Simulation summary

## RuRh$_5$Pd$_2$ (space group I4/mmm), neutral ruthenium vacancy (VRu), 32-atom cell, from the pure elements
r2SCAN+D3(BJ)+SOC results
remark: doubtful: it includes the strain energy of another functional's geometry
formation energy: 1.99 eV

## CaZn$_2$GaSi (space group I$\bar{4}$m2)
DFT (LDA) results
remark: doubtful: it includes the strain energy of another functional's geometry
ΔH$_f$: -0.30 eV atom⁻¹

## GaSe (space group P-6m2), Rh substituting for Ga (site 1 of 2), 1 in 16
HSE06+D3(BJ) results
remark: doubtful: it includes the strain energy of another functional's geometry
substitutional energy: 2.36 eV

## RhPtCu$_2$ (11$\bar{2}$0) surface (space group R3m), 5.3 Å film
SOGGA results
work function φ: 4.84 eV

## Sr$_2$Pd$_2$Ag (100) surface (space group P4/mbm), 11.1 Å film
DFT (r2SCAN) results
work function φ: 2.32 eV

## Zr$_8$Al$_3$In (space group Imm2)
N12 results
electronic density of states near the Fermi level (within about 0.4 eV): 0.960 states/eV per atom
formation energy referenced to the P63/mmc phases of Zr$_2$In and Zr$_2$Al: 3.052 meV per atom

## Cu$_2$HgGeS$_2$Se$_2$ (110) surface (space group Fmm2), 8.4 Å film
DFT (r2SCAN) results
average distance from each atom to its closest neighbor: 2.313 angstrom
slab thickness between the outermost nuclei: 8.145 angstrom
closest atom–atom distance: 2.155 angstrom

## Mn$_3$PtS$_8$ (space group R$\bar{3}$m)
r2SCAN+rVV10 results
ΔH$_f$: -0.78 eV atom⁻¹

## LuPo (space group Fm$\bar{3}$m)
r2SCAN+D3(BJ) results
electronic density of states near the Fermi level (within about 0.4 eV): 0.648 states/eV per atom

## YSc$_2$AlC (space group P4/mmm), neutral yttrium vacancy (VY), 30-atom cell
DFT (r2SCAN) results
mean outward NN displacement Δr around the defect: 0.074 angstrom
displacement d$_{max}$ of the most displaced host atom: 0.186 angstrom

## Ge$_5$Si (space group P31m), aluminum replacing silicon (AlSi), 1 in 6
DFT (PBEsol) results
remark: doubtful
substitutional energy: 0.28 eV

## Chevrel-phase Mo$_3$Te$_4$, tantalum replacing molybdenum (TaMo), 1 in 12
r2SCAN+SOC results
remark: doubtful: it includes the strain energy of another functional's geometry
substitutional energy: 0.07 eV

## Pb$_2$CdSnSe$_4$ (space group P2/m), neutral antisite tin on the cadmium sublattice (SnCd), 32-atom cell
DFT (r2SCAN) results
mean outward NN displacement Δr around the defect: 0.091 angstrom
displacement d$_{max}$ of the most displaced host atom: 0.101 angstrom

## MnCo$_5$ (space group P4/mmm)
PET-OMat-S (machine-learned potential) results
mean atomic volume: 10.8 Å³ per atom

## Sc$_6$FeSe$_2$ (10$\bar{1}$0) surface (space group P$\bar{6}$2m), 6.3 Å film
DFT (r2SCAN) results
electronic density of states near the Fermi level (within about 0.2 eV): 0.970 states/eV per atom

## HfRuPdGa (space group I$\bar{4}$m2), neutral interstitial hydrogen (H$_\text{i}$), 32-atom cell, from the pure elements
PET-MAD-S 1.6 (machine-learned potential) results
formation energy: 0.47 eV